DFT results

Ta<sub>3</sub>Ti<sub>5</sub>N<sub>4</sub> (space group #99), N-site C (site 4 of 4), 1 in 16 by DFT-PBEsol (remark: doubtful: the cells may differ in a second way, such as a distortion that only some of them made, so their differences needn't come from the stated change) -> density of states within about 0.4 eV of the Fermi energy 0.567 states/eV per atom